* (001)-oriented Sr2IrN2 surface [I4/mmm], 6.2 Å film: r²SCAN+SOC E_surf 0.78 J/m²
* Y8As3Te4Se [R-3m], Se_i^{0}, 32-atom cell: r²SCAN near-Fermi-level density of states (DOS, window half-width ≈ 0.4 eV) 0.348 states/eV per atom
* Ca2Pt3Cu [R-3m], Pt_Cu^{0}, 24-atom cell: r²SCAN mean outward displacement of first-shell atoms from the defect site 0.062 Å, largest host-atom relaxation distance 0.071 Å
* Co3Si [P63/mmc], Ta substituting for Co, 1 in 18: r²SCAN lattice constant a 4.962 Å, c lattice constant 3.959 Å, mean dopant–neighbour distance over the 12 closest atoms 2.529 Å, volumetric strain based on volume per atom 3.866 %
* (0001)-oriented AgCu8 surface [R-3], 12.5 Å film: r²SCAN+D4 (remark: doubtful) near-Fermi-level density of states (DOS, window half-width ≈ 0.2 eV) 0.330 states/eV per atom
* (0001)-oriented CmCl3 surface [P6_3/m], 10.3 Å film: HSE net magnetic moment μ 1.75 μB per atom
* OsRuAl4 [Pmc21]: rMGGAC near-Fermi-level density of states (DOS, window half-width ≈ 0.4 eV) 0.360 states/eV per atom
* (110)-oriented L21 MnRu2Ga surface, 8.4 Å film: r²SCAN (remark: not the ground state; doubtful) computed E_g 0.00 eV
* CuZn2P2O8 [P-1], Mg_Zn, 1 in 4: GGA-PBEsol net spin magnetization integrated over the cell 2 μ_B, maximum local spin moment 0.626 μ_B
* WMo2Al8 [C2/m]: r²SCAN lattice constant a 9.154 Å, lattice constant b 3.638 Å, c lattice constant 10.03 Å, mass per unit volume 5.993 g/cm³, nearest-neighbor distance averaged over all atoms 2.621 Å, interaxial angle β in the conventional cell 101.0 deg
* (010)-oriented CsRbIn2O2 surface [Cm], 5.3 Å film: HSE03+SOC (remark: doubtful: it includes the strain energy of another functional's geometry) E_surf 0.23 J/m²
* MnIrCl6 [C2], freestanding sheet, 1 layer: DFT-LDA electron affinity 6.22 eV
* SrPd2P4 [I4/mmm]: vdW-DF-C09 cell volume per atom 19.4 Å³ per atom
* Mg2VO4 [Fd-3m]: PBEsol+SOC near-Fermi-level density of states (DOS, window half-width ≈ 0.4 eV) 0.369 states/eV per atom, maximum local spin moment 0.954 μ_B, max. abs. orbital moment on a single atom 0.024 μ_B
* Mg7Sc [Fm-3m], Y_Sc, 1 in 8: PET-OMat-S (machine-learned potential) ΔE_sub 0.06 eV
* SrMg2Pt [R3m], Au substituting for Pt, 1 in 8: BEEF-vdW near-Fermi-level density of states (DOS, window half-width ≈ 0.4 eV) 0.575 states/eV per atom